First-principles data

Crystal	Symmetry	System	Functional	Remark	Density of states N(E) averaged over approximately E_F ± 0.2 eV [states/eV per atom]
cubic BaWF6	Fm-3m	-1% uniaxial strain parallel to [001]	GGA-PBEsol	doubtful: the average over energy may be far from the value at the Fermi level itself, and can even change the other way	1.913